First-principles data

compound, symmetry, system, method, change in the relaxation volume on pairing [Å³], largest displacement of a host atom [Å], Bader charge of C [e], shortest C-Ru distance [Å], Bader charge of F [e], shortest F-Ru distance [Å]
Ru, #194, "C-F pair, with C interstitial and F substituting off-center for Ru,, 96-site supercell, C–F distance 4.79 Å, no shared host neighbors, C coordinated by 6 Ru and F by 3 Ru", r2SCAN meta-GGA, -0.8, 0.29, -0.80, 1.92, -0.68, 2.16